Simulation summary

We ran r²SCAN+rVV10 on triclinic SnSi9 [P-1] and found that its atomic volume is 21.2 Å^3/atom.
When La27As22Te7 [C2/m] is calculated with r²SCAN+rVV10, the ΔEf is -1.82 eV atom⁻¹.
We ran DFT-r2SCAN on Ba4Nb12O19 [I4/mmm] and found that its bulk modulus B is 186 GPa.
When Ta14O17 [I4/mmm] is calculated with DFT-r2SCAN, the magnetic moment per atom is 0.00 μ_B/atom.
When a neutral O vacancy in cubic Ti4Mn3LaO12 [Im-3] is calculated with DFT-r2SCAN, the vacancy-induced Δμ_tot is 2.45 Bohr magnetons.
When a neutral Se vacancy in orthorhombic Sc5As4Se [Immm] (Se-rich growth conditions) is calculated with DFT-r2SCAN, the defect formation energy is 4.40 eV.
We ran r²SCAN+rVV10 on tetragonal SnAl2ZnP4 [I-4] and found that its atomic volume is 21.4 Å^3/atom.
When Th3Bi [P4/nmm] is calculated with DFT-r2SCAN, the ΔEf is -0.24 eV atom⁻¹.
When triclinic TlSb3N36 [P1] is calculated with DD-RSH-CAM with spin-orbit coupling, the calculated band-gap energy is 2.32 eV.
When KTlTiO3 [Pbcm] is calculated with DFT-r2SCAN, the ΔEf is -2.33 eV atom⁻¹.
When tetragonal Mn6RbGe2 [P4/mmm] is calculated with DFT-r2SCAN, the ΔEf is -0.06 eV atom⁻¹.
We ran DFT-r2SCAN on tetragonal GaSc6N6 [I4/mmm] and found that its ΔEf is -1.91 eV atom⁻¹.
When cubic V2In2O7 [Fd-3m] is calculated with r²SCAN+U, the magnetic moment per atom is 0.18 μ_B/atom.
When hexagonal Ni3GeBi [P-6m2] is calculated with r²SCAN+rVV10, the rigidity modulus is 48 GPa and the Young's modulus of elasticity is 129 GPa.
When tetragonal VO(HCO2)2 [P4212] is calculated with r²SCAN+U+rVV10, the atomic volume is 12.5 Å^3/atom.
When tetragonal AlZnON [P42/m] is calculated with DFT-r2SCAN, the ΔEf is -1.65 eV atom⁻¹.
We ran r²SCAN+rVV10 on rhombohedral CaLi4As2 [R-3m] and found that its rigidity modulus is 38 GPa and its Young's modulus of elasticity is 88 GPa.
We ran DFT-r2SCAN on tetragonal HfSr2GeO6 [I4/m] and found that its atomic volume is 12.3 Å^3/atom.
When tetragonal PdW2Ta3Sb [I4/mmm] is calculated with DFT-r2SCAN, the ΔEf is -0.12 eV atom⁻¹.
When the (0001) surface of La7ScTi8Sb8O48 [P312] is calculated with DFT-r2SCAN, the specific surface energy is 1.19 J/m^2.
We ran DFT-r2SCAN on rhombohedral Ir3Os12La4As49 [R-3] and found that its ΔEf is -0.46 eV atom⁻¹.
When monoclinic Al4Re7Mo [P2/m] is calculated with DFT-r2SCAN, the bulk modulus B is 264 GPa.
We ran DFT-r2SCAN on cubic Pt63K [Fm-3m] and found that its rigidity modulus is 58 GPa and its Young's modulus of elasticity is 162 GPa.
We ran DFT-r2SCAN on orthorhombic Ta2TiLu2Si4 [Pnma] and found that its rigidity modulus is 102 GPa and its Young's modulus of elasticity is 250 GPa.
We ran a hydrogen-like model (on r²SCAN's band mass) on H in an interstitial position in trigonal Be12GeSi8B3C9N3 [P31m] (remark: a hydrogen-like estimate) and found that its EA − EV is 0.03 eV and its depth of the deepest CTL from the closest band edge is 0.03 eV.
When trigonal ReW2La2SrN9 [P3c1] is calculated with DFT-r2SCAN, the ΔEf is -0.98 eV atom⁻¹.
We ran DFT-HSE06 on Hf2TiO3N2 [Cmc21] and found that its calculated band-gap energy is 3.60 eV.
When α-Hg3S2Cl2 [I213] is calculated with DFT-HSE06, the calculated smallest valence-to-conduction band separation at the same k-point is 3.16 eV and the calculated band gap including spin-orbit coupling is 3.12 eV. Measurements on Hg3S2Cl2 (I213) find an optical gap of 3.2 eV and a band gap of 2.56 eV (indirect).
We ran DFT-r2SCAN on orthorhombic Ga3RbO5 [Pna21] and found that its hole self-trapping energy is 0.86 eV and its depth of the hole polaron level is 2.04 eV.
We ran DFT-r2SCAN on double perovskite NbInBa2O6 and found that its ΔEf is -2.90 eV atom⁻¹.
We ran r²SCANh on orthorhombic SmNdO2Br2 [Pmma] (remark: 4f moments left out) and found that its magnetic moment per atom is 0.00 μ_B/atom.
We ran DFT-r2SCAN on cubic MnSrO3 [Pm-3m] and found that its magnetic moment per atom is 0.00 μ_B/atom.